Calculated properties

Crystal, Symmetry, Theory, Bulk modulus B [GPa]
orthorhombic GeTeO₄, "Cmmm, #65", PBEsol, 186
monoclinic CdHg₂S₃, "Cm, #8", PET-OMAD-S (machine-learned potential), 59